Nb2N (P-31m), dissolved Li, rich limits set by the pure elements or spontaneous vacancies, ignoring other compounds; r2SCAN meta-GGA (remark: not checked against measurements); equilibrium activation energy for diffusion by the interstitial mechanism, relative to its most stable site (Nb-rich limit) 3.88 eV; equilibrium activation energy for diffusion by the interstitial mechanism, relative to its most stable site (N-rich limit) 5.46 eV
HfB2 (P6/mmm, #191), solute Li atoms, chemical-potential range limited by precipitation of the pure elements or by vacancies forming spontaneously, without other compounds as competing phases; r2SCAN meta-GGA (remark: not checked against measurements; may not be converged with the cell's size; this route is in doubt); equilibrium activation energy for diffusion by the interstitial mechanism, relative to its most stable site (Hf-rich limit) 4.95 eV; equilibrium activation energy for diffusion by the interstitial mechanism, relative to its most stable site (B-rich limit) 8.16 eV
TiC (Fm-3m), dissolved Ir, rich limits set by the pure elements or spontaneous vacancies, ignoring other compounds; PBEsol on r2SCAN geometries (remark: not checked against measurements); equilibrium activation energy for diffusion by the interstitial mechanism, relative to its most stable site (Ti-rich limit) 6.91 eV; equilibrium activation energy for diffusion by the interstitial mechanism, relative to its most stable site (C-rich limit) 7.58 eV
Mo3Si (Pm-3n, #223), solute Al atoms, chemical-potential range limited by precipitation of the pure elements or by vacancies forming spontaneously, without other compounds as competing phases; RPBE on r2SCAN geometries (remark: not checked against measurements; this route is in doubt); equilibrium activation energy for diffusion by the interstitial mechanism, relative to its most stable site (Mo-rich limit) 7.96 eV; equilibrium activation energy for diffusion by the interstitial mechanism, relative to its most stable site (Si-rich limit) 6.74 eV
MoC (P-6m2, #187), solute Ag atoms, chemical-potential range limited by precipitation of the pure elements or by vacancies forming spontaneously, without other compounds as competing phases; optB86b-vdW on r2SCAN geometries (remark: not checked against measurements); equilibrium activation energy for diffusion by the interstitial mechanism, relative to its most stable site (Mo-rich limit) 8.00 eV; equilibrium activation energy for diffusion by the interstitial mechanism, relative to its most stable site (C-rich limit) 8.45 eV
V2N (P-31m, #162), solute Ti atoms, chemical-potential range limited by precipitation of the pure elements or by vacancies forming spontaneously, without other compounds as competing phases; RPBE on r2SCAN geometries (remark: not checked against measurements; this route is in doubt); equilibrium activation energy for diffusion by the interstitial mechanism, relative to its most stable site (V-rich limit) 6.67 eV; equilibrium activation energy for diffusion by the interstitial mechanism, relative to its most stable site (N-rich limit) 7.95 eV
IrSi (Pnma, #62), solute Nb atoms, chemical-potential range limited by precipitation of the pure elements or by vacancies forming spontaneously, without other compounds as competing phases; optB86b-vdW on r2SCAN geometries (remark: not checked against measurements); equilibrium activation energy for diffusion by the interstitial mechanism, relative to its most stable site (Ir-rich limit) 3.60 eV; equilibrium activation energy for diffusion by the interstitial mechanism, relative to its most stable site (Si-rich limit) 4.22 eV
Ti (P63/mmc, #194), solute Rh atoms; PBEsol on r2SCAN geometries (remark: the same calculation in r2SCAN missed its lab check); activation energy for interstitial diffusion at equilibrium, referenced to the most stable site 1.78 eV
MoN (Pnma, #62), solute Au atoms, chemical-potential range limited by precipitation of the pure elements or by vacancies forming spontaneously, without other compounds as competing phases; PBEsol on r2SCAN geometries (remark: not checked against measurements; the perfect host can distort, which makes this less sure; this route is in doubt); equilibrium activation energy for diffusion by the interstitial mechanism, relative to its most stable site (Mo-rich limit) 7.64 eV; equilibrium activation energy for diffusion by the interstitial mechanism, relative to its most stable site (N-rich limit) 8.71 eV
TiSi2 (Cmcm, #63), solute Ir atoms, chemical-potential range limited by precipitation of the pure elements or by vacancies forming spontaneously, without other compounds as competing phases; r2SCAN meta-GGA (remark: not checked against measurements); equilibrium activation energy for diffusion by the interstitial mechanism, relative to its most stable site (Ti-rich limit) 5.19 eV; equilibrium activation energy for diffusion by the interstitial mechanism, relative to its most stable site (Si-rich limit) 4.48 eV